* trigonal SnSi<sub>5</sub>C<sub>4</sub>Ge<sub>2</sub> (P3m1), under uniaxial strain of -1% in the [1-100] direction: PET-OMat-S (machine-learned potential) E(ε) − E(0) 0.738 meV atom⁻¹, σ<sub>uniaxial</sub> (tensile > 0) -1.424 GPa
* SrTiO3 (Imma), -0.5% uniaxial strain along [100]: rigid-ion Morse (force field) (remark: doubtful) E(ε) − E(0) 0.247 meV atom⁻¹, σ<sub>uniaxial</sub> (tensile > 0) -1.296 GPa